compound & space group & system & theory & remark & mean electronic dielectric constant ε∞ & static refractive index n(0) averaged over directions \\
\hline
InGa₂AlAs₄ & R3m, no. 160 & fixed InGa₂AlP₄ cell & DFT-r2SCAN & doubtful & 9.843 & 3.137 \\